According to PET-OMAD-S (machine-learned potential), SrPd₃PtAg in No. 160 has a bulk modulus of 125 GPa.
At the rev-vdW-DF2 level, ordered SnSe₀.₅S₀.₅ in No. 26 shows a volume of 27 Å³ per atom.